tetragonal BaRhGe3 (space group I4mm) / WC / density of states N(E) averaged over approximately EF ± 0.2 eV: 0.395 states/eV per atom
YNi3Mn2 (space group P6/mmm) / DFT-LDA / density of states N(E) averaged over approximately EF ± 0.2 eV: 0.891 states/eV per atom / near-EF spin polarization: -16.68 % / highest spin moment of any atom: 2.955 μ_B
TiNbAlC (space group P-3m1) / r2SCAN+SOC / density of states N(E) averaged over approximately EF ± 0.2 eV: 0.287 states/eV per atom
hexagonal Ru2W3C2N3 (space group P-6m2) / SCAN / density of states N(E) averaged over approximately EF ± 0.2 eV: 0.514 states/eV per atom / near-EF spin polarization: 33.03 % / highest spin moment of any atom: 0.820 μ_B
orthorhombic Rh2CuAl3 (space group Cmmm) / HISS / density of states N(E) averaged over approximately EF ± 0.2 eV: 0.309 states/eV per atom
tetragonal Sc2RuCo (space group P4/mmm) / OFR2 / density of states N(E) averaged over approximately EF ± 0.2 eV: 0.476 states/eV per atom / ⟨vF⟩: 5.222 10⁵ m/s
cubic YPdLi4 (space group F-43m) / r2SCAN-L / density of states N(E) averaged over approximately EF ± 0.2 eV: 0.860 states/eV per atom
CuInPd (space group P21/m) / DFT-LDA / density of states N(E) averaged over approximately EF ± 0.2 eV: 0.268 states/eV per atom
tetragonal Mg2TaCu (space group I4/mmm) / DFT-LDA / density of states N(E) averaged over approximately EF ± 0.2 eV: 0.579 states/eV per atom
Heusler MnCo2Sn, +1.5% (001) biaxial strain / DFT-LDA / density of states N(E) averaged over approximately EF ± 0.2 eV: 0.362 states/eV per atom / ⟨vF⟩: 4.833 10⁵ m/s / near-EF spin polarization: 62.64 % / highest spin moment of any atom: 3.005 μ_B / strain energy Es: 3.881 meV per atom / average in-plane normal stress (+ tensile, − compressive): 3.555 GPa; vs measured: unstrained MnCo2Sn (L2_1, Fm-3m): ordered moment = 4 μB (for Mn)
trigonal ReNiPdSe6 (space group P312), in the unit cell of MnNiPdSe6 / r2SCAN meta-GGA / density of states N(E) averaged over approximately EF ± 0.2 eV: 0.783 states/eV per atom
Hf2PtSSe5 (space group P3m1), at 4 GPa / LDA (VWN) / density of states N(E) averaged over approximately EF ± 0.2 eV: 0.126 states/eV per atom
cubic Ra2LaMoO6 (space group Fm-3m), -1.5% (001) biaxial strain / PBEsol+U+SOC / density of states N(E) averaged over approximately EF ± 0.2 eV: 0.379 states/eV per atom
Ni7Ag (space group Fm-3m), on the lattice of Pd7Ag / r2SCAN meta-GGA (remark: doubtful) / density of states N(E) averaged over approximately EF ± 0.2 eV: 1.496 states/eV per atom
cubic NbRh2Cu (space group Fm-3m) / HSE06 hybrid DFT / density of states N(E) averaged over approximately EF ± 0.2 eV: 0.200 states/eV per atom / ⟨vF⟩: 5.740 10⁵ m/s
Sr3N2 (space group P-3m1) / mBEEF / density of states N(E) averaged over approximately EF ± 0.2 eV: 1.053 states/eV per atom